DFT results

According to GGA-PBEsol, Ag2CdSiSe3Te (space group Cm) has a mean atomic volume of 26 Å³ per atom.

According to r²SCAN, orthorhombic GeNi ([010] axis strained uniaxially by -1.5%) has a density of electronic states g(E) within roughly 0.2 eV on either side of the Fermi level of 0.307 states/eV per atom and a stress along the uniaxial loading direction (positive for tension) of -1.101 GPa.

At the BLYP level, Rh4GaAlSn2 (space group Pmmm) (on the lattice of Co4GaAlSn2) shows a density of electronic states g(E) within roughly 0.2 eV on either side of the Fermi level of 0.690 states/eV per atom.

According to TM, strontiofluorite (F2Sr) (initial structure: fluorite) has a calculated electronic band gap of 6.5 eV.

At the GGA-PBEsol level, Pd3RhSc4 (space group P4/mmm) (remark: doubtful) shows a density of electronic states g(E) within roughly 0.2 eV on either side of the Fermi level of 0.594 states/eV per atom.

According to r²SCAN, MnPt2 (space group Immm) (remark: not the ground state) has a cell length a of 2.790 Å, a b of 3.743 Å, a c of 8.660 Å, a mass per unit volume of 16.34 g/cm^3 and an average nearest-neighbor distance of 2.719 Å.

At the GGA-PBEsol level, NaO3Ru (space group R-3c) shows a lowest optical phonon frequency at Γ (imaginary shown as negative) of 78.56 cm-1.

According to r²SCAN, Al2BaO4 (space group Ama2) (under biaxial strain of +2% in the (001) plane) (remark: without LO-TO splitting) has a highest optical phonon frequency at Γ of 912 cm-1.